Simulation summary

Task: estimate the r2SCAN result for Ra2MgF6 (P-3m1).
Answer: E_f -4.01 eV per atom